Simulation summary

Ca$_2$BN$_2$Cl [R$\bar{3}$m, rhombohedral] by PBEsol => formation enthalpy -1.60 eV per atom
Ti$_3$W$_5$ [Cmmm, orthorhombic] by PET-OMat-S (machine-learned potential) => formation enthalpy 0.02 eV per atom